{"formula": "CaAg5In2", "sg": "Immm", "xc": "r2SCAN", "nearest neighbours (Ag–In) [Å]": 2.74, "nearest neighbours (Ag–Ag) [Å]": 2.85, "nearest neighbours (Ca–Ag) [Å]": 3.38}
{"formula": "monoclinic CaCeFeN3", "sg": "P21/m", "xc": "r²SCAN shifted to the HSE06 gap", "refractive index at long wavelengths": 3.13, "electronic permittivity": 9.80, "refractive index at 589 nm": 2.97, "birefringence at long wavelengths": 0.983, "birefringence at 589 nm": 0.606, "onset of direct absorption at 1 per μm [eV]": 1.11}